With HSE06 hybrid DFT, we obtain for MgB<sub>2</sub>C<sub>2</sub> (space group Pnnm, no. 58) a calculated min. direct gap of 2.62 eV. With r2SCAN+rVV10, we obtain for 3R-molybdenum sulfide selenide (space group R3m, no. 160) a calculated min. direct gap of 1.67 eV. With HSE06 hybrid DFT, we obtain for KCuPtS<sub>3</sub> (space group Cmcm, no. 63) a calculated min. direct gap of 0.72 eV, a density of 5.32 g/cm^3 and an energy relative to the most stable decomposition products of 150 meV/atom. With HSE06 hybrid DFT, we obtain for NaBa<sub>4</sub>SiS<sub>4</sub> (space group I-4, no. 82) a calculated min. direct gap of 3.07 eV and a calculated band gap including spin-orbit coupling of 3.05 eV.